Simulation summary

the Nb-Ti-Mo compound NbTiMo2 (space group Fm-3m) was studied in PBEsol, where its volume equals 15.8 Å3/atom.